Calculated properties

When the point defect Cd_Al (site 2 of 3) in ordered In₀.₅Al₁.₅O₃ (space group R3) (1 out of 12) is calculated with PBE+D3(BJ), the net spin moment of the cell is 1 μB and the largest spin moment on one atom is 0.085 μB.
When the point defect Sb_Te in Ga₄TeSeS₂ (space group P3m1) (1 out of 4) is calculated with LDA (remark: doubtful: the moment doesn't fit the electron count, so bands are partly filled on this k-mesh), the net spin moment of the cell is 0.555 μB and the largest spin moment on one atom is 0.214 μB.
We ran PBEsol on the point defect V_Cs⁰ in Cs₂PdCl₄ (space group P4/mmm) (28-atom host supercell) and found that its net spin moment of the cell is 0.999 μB and its largest spin moment on one atom is 0.138 μB.
We ran PBEsol on a neutral Zn vacancy in spinel ZnGa2O4 (space group Fd-3m) (28-atom cell) and found that its net spin moment of the cell is 2 μB and its largest spin moment on one atom is 0.362 μB.
We ran PBEsol on Te substituting for I in TlI (space group Fm-3m) (1 in 16) (remark: doubtful) and found that its net spin moment of the cell is 0.200 μB and its largest spin moment on one atom is 0.056 μB.
We ran PW91 on the point defect Pb_Sc in BaSrScTaO₆ (space group F4̄3m) (1 out of 4) (remark: doubtful) and found that its net spin moment of the cell is 0.407 μB and its largest spin moment on one atom is 0.119 μB.
When the point defect Pᵢ⁰ in CuAu-ordered GaP₀.₅As₀.₅ (32-atom host supercell) is calculated with LDA, the net spin moment of the cell is 0.926 μB and the largest spin moment on one atom is 0.101 μB.
When a neutral Sb-on-In antisite in InSbNi2O6 (space group R3) (40-atom cell) is calculated with PBE (remark: not the ground state), the net spin moment of the cell is 16 μB and the largest spin moment on one atom is 1.573 μB.
We ran rev-vdW-DF2 on the point defect Clᵢ⁰ in Mg₃ICl₅ (space group P31m) (27-atom host supercell) and found that its net spin moment of the cell is 1 μB and its largest spin moment on one atom is 0.382 μB.
When Bi substituting for Se (site 2 of 2) in Cd5S3Se2 (space group Cm) (25% Bi) is calculated with PBEsol (remark: doubtful), the net spin moment of the cell is 0.332 μB and the largest spin moment on one atom is 0.149 μB.
When the point defect V_Y⁰ in YTaO₄ (space group P2₁) (24-atom host supercell) is calculated with r2SCAN, the net spin moment of the cell is 1 μB and the largest spin moment on one atom is 0.407 μB.
When the point defect Al_Mn in Mg₃MnO₄ (space group C2/m) (1 out of 6) is calculated with PBEsol (remark: doubtful: the moment doesn't fit the electron count, so bands are partly filled on this k-mesh), the net spin moment of the cell is 4.987 μB and the largest spin moment on one atom is 3.937 μB.
When Ga₇FeSe₈ (space group Cm) (middle pair) is calculated with optB88-vdW (remark: doubtful: the moment doesn't fit the electron count, so bands are partly filled on this k-mesh), the net spin moment of the cell is 7.543 μB and the largest spin moment on one atom is 3.191 μB.
When the point defect V_Si⁰ (site 2 of 2) in ordered Ge₀.₅Si₂.₅N₄ (space group I4̄) (28-atom host supercell) is calculated with PBEsol, the net spin moment of the cell is 4 μB and the largest spin moment on one atom is 0.454 μB.
When the point defect Re_Mo (site 1 of 3) in ordered MoS₁.₅Se₀.₅ (space group P6̄m2) (1 out of 12) is calculated with PBEsol (remark: doubtful), the net spin moment of the cell is 0.000 μB and the largest spin moment on one atom is 0.000 μB.
We ran PBEsol+D3 on a neutral Te-on-In antisite (next to 1 In, 2 Se and 1 Te) in In2Ga2S2TeSe (space group P31m) (24-atom cell) (remark: doubtful) and found that its net spin moment of the cell is 0.001 μB and its largest spin moment on one atom is 0.000 μB.
We ran r2SCAN on the point defect Br_Se (6-fold site) in a sheet of Sb₄SSe₂Te₃ (1 out of 4) (remark: doubtful) and found that its net spin moment of the cell is 0.333 μB and its largest spin moment on one atom is 0.027 μB.
We ran PBEsol on the point defect V_P⁰ in Li₂TaPO₆ (space group R3) (40-atom host supercell) (remark: doubtful) and found that its net spin moment of the cell is 0.014 μB and its largest spin moment on one atom is 0.002 μB.
We ran r2SCAN on the point defect N_O in Na₂MgC₂O₆ (space group R3̄) (1 out of 24) and found that its net spin moment of the cell is 1 μB.
We ran r2SCAN on Ti substituting for Fe (site 1 of 2) in BiFe2AlO6 (space group R3) (1 in 8) (remark: doubtful: the moment doesn't fit the electron count, so bands are partly filled on this k-mesh) and found that its net spin moment of the cell is 4.145 μB and its largest spin moment on one atom is 3.976 μB.
We ran PBEsol on the point defect N_O (next to 1 Si and 1 Ti) in TiSiO₄ (space group P321) (doped with 12.5% nitrogen) and found that its net spin moment of the cell is 1 μB.
When the point defect Nb_Sn (site 1 of 2) in ordered Sn₀.₇₅Ge₀.₂₅O₂ (space group Cmmm) (1 out of 6) is calculated with PBEsol (remark: doubtful: the moment doesn't fit the electron count, so bands are partly filled on this k-mesh), the net spin moment of the cell is 0.645 μB and the largest spin moment on one atom is 0.391 μB.
We ran PBE on the point defect Cl_O (next to 4 La) in La₂Zr₂O₇ pyrochlore (1 out of 28) and found that its net spin moment of the cell is 0.999 μB and its largest spin moment on one atom is 0.142 μB.
When a neutral Mg vacancy in rutile MgF2 (space group P42/mnm) (under -2.4% of biaxial strain in the (001) plane, 24-atom cell) is calculated with PBE+D3, the net spin moment of the cell is 2 μB and the largest spin moment on one atom is 0.426 μB.